BeNiAlO4 in P21/c; HSE06; net moment: 0.0 μB per atom
InSnSiN$_{3}$ in P3m1, trigonal; r2SCAN+rVV10; density: 6.11 g/cm³; energy above competing phases: 269 meV/atom; cohesive energy: 4.53 eV/atom; states at Fermi level: 0.06 per eV per atom